At the transition-state theory on r2SCAN+rVV10 level, MoCl5 adsorbed on a full inhibitor layer of 1,2-ethanedithiol (bound by ethanedithiol + NH2* → C2H5S2* + NH3; 3.4 per nm²), less one molecule per cell, on amorphous Si3N4 with 4.3 NH2 and 4.3 NH per nm² (1.16 nm² cell) (remark: not checked against measurements; one patch of a glass that a learned potential made; the reference layer relaxed to a lower form; the slab has a lower form; with estimated vibrations) shows an Arrhenius E$_{des}$ for intact molecular desorption at 400 °C of 1.28 eV, a log10 A (s⁻¹), molecular desorption, 400 °C of 17.6, a log10 of the first-order rate constant for molecular desorption in s⁻¹ at 250 °C of 5.3, a log10 of the first-order rate constant for molecular desorption in s⁻¹ at 400 °C of 8.0 and a log10 of the first-order rate constant for molecular desorption in s⁻¹ at 550 °C of 9.8. At the transition-state theory on r2SCAN+rVV10 level, MoO2Cl2 adsorbed on a full inhibitor layer of chlorotrimethylsilane (bound by SiMe3Cl → SiC3H9* + Cl*; 2.0 per nm²) on clean (110) surface of molybdenum (simulation cell cross-section 1.54 nm²) (remark: not checked against measurements; the inhibitors move aside, over an unknown barrier; with estimated vibrations) shows an Arrhenius E$_{des}$ for intact molecular desorption at 400 °C of 4.04 eV, a log10 A (s⁻¹), molecular desorption, 400 °C of 18.2, a log10 of the first-order rate constant for molecular desorption in s⁻¹ at 250 °C of -20.8, a log10 of the first-order rate constant for molecular desorption in s⁻¹ at 400 °C of -12.1 and a log10 of the first-order rate constant for molecular desorption in s⁻¹ at 550 °C of -6.6. At the transition-state theory on rev-vdW-DF2//r2SCAN+rVV10 level, bis(ethylcyclopentadienyl)ruthenium adsorbed on a full inhibitor layer of CF3COOH (bound by CF3COOH → C2O2F3* + ½ H2; 6.3 per nm²) on clean (0001) surface of ruthenium (simulation cell cross-section 1.57 nm²) (remark: not checked against measurements; with estimated vibrations) shows an Arrhenius E$_{des}$ for intact molecular desorption at 250 °C of 0.62 eV, a log10 of the first-order rate constant for molecular desorption in s⁻¹ at 150 °C of 10.9 and a log10 of the first-order rate constant for molecular desorption in s⁻¹ at 250 °C of 12.3. According to transition-state theory on r2SCAN+rVV10, (dimethylamino)trimethylsilane adsorbed on clean C54-TiSi$_{2}$(001) surface (simulation cell cross-section 1.57 nm²) (remark: not checked against measurements; includes a rearrangement of the surface; the slab has a lower form) has an Arrhenius E$_{des}$ for intact molecular desorption at 250 °C of 1.10 eV, a log10 A (s⁻¹), molecular desorption, 250 °C of 19.2, a log10 of the first-order rate constant for molecular desorption in s⁻¹ at 150 °C of 6.1, a log10 of the first-order rate constant for molecular desorption in s⁻¹ at 250 °C of 8.6, a log10 of the first-order rate constant for molecular desorption in s⁻¹ at 350 °C of 10.3 and a log10 of the first-order rate constant for molecular desorption in s⁻¹ at 450 °C of 11.5. At the transition-state theory on optB88-vdW//r2SCAN+rVV10 level, tetrakis(dimethylamido)hafnium adsorbed on a full inhibitor layer of tris(dimethylamino)(methyl)silane (bound by SiMe(NMe2)3 + H* → SiC5H15N2* + C2H7N; 1.4 per nm²) on a-SiO$_{2}$ with an OH site density of 4.1 sites/nm² (simulation cell cross-section 1.45 nm²) (remark: not checked against measurements; one patch of a glass that a learned potential made; the slab has a lower form; with estimated vibrations) shows an Arrhenius E$_{des}$ for intact molecular desorption at 250 °C of 1.12 eV, a log10 of the first-order rate constant for molecular desorption in s⁻¹ at 150 °C of 5.8, a log10 of the first-order rate constant for molecular desorption in s⁻¹ at 250 °C of 8.3 and a log10 of the first-order rate constant for molecular desorption in s⁻¹ at 350 °C of 10.0. According to transition-state theory on r2SCAN+rVV10, dichlorobis(cyclopentadienyl)hafnium adsorbed on a full inhibitor layer of acetylacetone (enol) (bound by Hacac → C5H7O2* + ½ H2; 2.7 per nm²) on clean (111) surface of copper (simulation cell cross-section 1.48 nm²) (remark: not checked against measurements; the inhibitors move aside, over an unknown barrier; with estimated vibrations) has an Arrhenius E$_{des}$ for intact molecular desorption at 250 °C of 0.73 eV, a log10 A (s⁻¹), molecular desorption, 250 °C of 17.6, a log10 of the first-order rate constant for molecular desorption in s⁻¹ at 150 °C of 9.0, a log10 of the first-order rate constant for molecular desorption in s⁻¹ at 250 °C of 10.7 and a log10 of the first-order rate constant for molecular desorption in s⁻¹ at 350 °C of 11.8. At the transition-state theory on r2SCAN+rVV10 level, bis(dimethylamino)dimethylsilane adsorbed on amorphous Al2O3 with 7.2 OH per nm² (1.11 nm² cell) (remark: not checked against measurements; one patch of a glass that a learned potential made; the slab has a lower form) shows an Arrhenius E$_{des}$ for intact molecular desorption at 250 °C of 1.26 eV, a log10 A (s⁻¹), molecular desorption, 250 °C of 21.1, a log10 of the first-order rate constant for molecular desorption in s⁻¹ at 150 °C of 6.0, a log10 of the first-order rate constant for molecular desorption in s⁻¹ at 250 °C of 8.9, a log10 of the first-order rate constant for molecular desorption in s⁻¹ at 350 °C of 10.8 and a log10 of the first-order rate constant for molecular desorption in s⁻¹ at 450 °C of 12.2. At the transition-state theory on optB88-vdW//r2SCAN+rVV10 level, tricarbonyl(trimethylenemethane)ruthenium adsorbed on a full inhibitor layer of CF3COOH (bound by CF3COOH → C2O2F3* + ½ H2; 5.6 per nm²), less one molecule per cell, on bare TiN(100) (1.78 nm² cell) (remark: not checked against measurements; its electronic state is in doubt; with estimated vibrations) shows an Arrhenius E$_{des}$ for intact molecular desorption at 250 °C of 0.69 eV, a log10 of the first-order rate constant for molecular desorption in s⁻¹ at 150 °C of 9.3, a log10 of the first-order rate constant for molecular desorption in s⁻¹ at 250 °C of 10.9 and a log10 of the first-order rate constant for molecular desorption in s⁻¹ at 350 °C of 12.0. According to transition-state theory on r2SCAN+rVV10, p-toluidine adsorbed on a-HfO$_{2}$ with an OH site density of 6.7 sites/nm² (simulation cell cross-section 1.19 nm²) (remark: not checked against measurements; one patch of a glass that a learned potential made) has an Arrhenius E$_{des}$ for intact molecular desorption at 250 °C of 1.42 eV, a log10 A (s⁻¹), molecular desorption, 250 °C of 18.8, a log10 of the first-order rate constant for molecular desorption in s⁻¹ at 150 °C of 1.9, a log10 of the first-order rate constant for molecular desorption in s⁻¹ at 250 °C of 5.1, a log10 of the first-order rate constant for molecular desorption in s⁻¹ at 350 °C of 7.3 and a log10 of the first-order rate constant for molecular desorption in s⁻¹ at 450 °C of 8.9. At the transition-state theory on rev-vdW-DF2//r2SCAN+rVV10 level, butanethiol adsorbed on Si(100)-2×1 fully covered by H–Si–Si–NH$_{2}$ dimers with the same orientation along the row (simulation cell cross-section 1.18 nm²) (remark: not checked against measurements) shows an Arrhenius E$_{des}$ for intact molecular desorption at 250 °C of 0.42 eV, a log10 of the first-order rate constant for molecular desorption in s⁻¹ at 150 °C of 11.5 and a log10 of the first-order rate constant for molecular desorption in s⁻¹ at 250 °C of 12.5. At the transition-state theory on r2SCAN+rVV10 level, Mo(CO)6 adsorbed on clean (111) surface of platinum (simulation cell cross-section 1.07 nm²) (remark: a lower, reacted state exists; its electronic state is in doubt) shows an Arrhenius E$_{des}$ for intact molecular desorption at 250 °C of 2.87 eV, a log10 A (s⁻¹), molecular desorption, 250 °C of 18.7, a log10 of the first-order rate constant for molecular desorption in s⁻¹ at 150 °C of -15.6, a log10 of the first-order rate constant for molecular desorption in s⁻¹ at 250 °C of -9.0, a log10 of the first-order rate constant for molecular desorption in s⁻¹ at 350 °C of -4.6 and a log10 of the first-order rate constant for molecular desorption in s⁻¹ at 450 °C of -1.4. At the transition-state theory on r2SCAN+rVV10 level, HfCl4 adsorbed on a full inhibitor layer of butylphosphonic acid (bound by BuPO3H2 → PC4H10O3* + ½ H2; 5.4 per nm²), less one molecule per cell, on clean (110) surface of tungsten (simulation cell cross-section 1.48 nm²) (remark: not checked against measurements; the adsorbed precursor has a lower state, perhaps behind a barrier; the reference layer relaxed to a lower form; with estimated vibrations) shows an Arrhenius E$_{des}$ for intact molecular desorption at 250 °C of 0.42 eV, a log10 A (s⁻¹), molecular desorption, 250 °C of 16.5, a log10 of the first-order rate constant for molecular desorption in s⁻¹ at 150 °C of 11.5, a log10 of the first-order rate constant for molecular desorption in s⁻¹ at 250 °C of 12.5 and a log10 of the first-order rate constant for molecular desorption in s⁻¹ at 350 °C of 13.1. At the transition-state theory on HSE06-D3(BJ)//r2SCAN+rVV10 level, butanal adsorbed on monoclinic ZrO$_{2}$($\bar{1}$11), hydroxylated (4.5 bridging OH per nm²) (simulation cell cross-section 1.33 nm²) (remark: not checked against measurements; includes a rearrangement of the surface) shows an Arrhenius E$_{des}$ for intact molecular desorption at 250 °C of 1.11 eV, a log10 of the first-order rate constant for molecular desorption in s⁻¹ at 150 °C of 4.7, a log10 of the first-order rate constant for molecular desorption in s⁻¹ at 250 °C of 7.3, a log10 of the first-order rate constant for molecular desorption in s⁻¹ at 350 °C of 9.0 and a log10 of the first-order rate constant for molecular desorption in s⁻¹ at 450 °C of 10.2. According to transition-state theory on optB88-vdW//r2SCAN+rVV10, MoO2Cl2 adsorbed on a full inhibitor layer of (dimethylamino)trimethylsilane (bound by SiMe3(NMe2) + H* → SiC3H9* + C2H7N; 3.4 per nm²), less one molecule per cell, on a-InGaZnO$_{4}$ with an OH site density of 6.9 sites/nm² (simulation cell cross-section 1.16 nm²) (remark: not checked against measurements; one patch of a glass that a learned potential made; the slab has a lower form; with estimated vibrations) has an Arrhenius E$_{des}$ for intact molecular desorption at 400 °C of 1.23 eV, a log10 of the first-order rate constant for molecular desorption in s⁻¹ at 250 °C of 5.0, a log10 of the first-order rate constant for molecular desorption in s⁻¹ at 400 °C of 7.7 and a log10 of the first-order rate constant for molecular desorption in s⁻¹ at 550 °C of 9.4. According to transition-state theory on ωB97M-V//r2SCAN+rVV10, ethanol adsorbed on a-MoO$_{3}$ with 4.1 OH/nm² (Mo native oxide model) (simulation cell cross-section 1.46 nm²) (remark: not checked against measurements; one patch of a glass that a learned potential made) has an Arrhenius E$_{des}$ for intact molecular desorption at 250 °C of 0.91 eV, a log10 of the first-order rate constant for molecular desorption in s⁻¹ at 150 °C of 6.2, a log10 of the first-order rate constant for molecular desorption in s⁻¹ at 250 °C of 8.3, a log10 of the first-order rate constant for molecular desorption in s⁻¹ at 350 °C of 9.7 and a log10 of the first-order rate constant for molecular desorption in s⁻¹ at 450 °C of 10.7.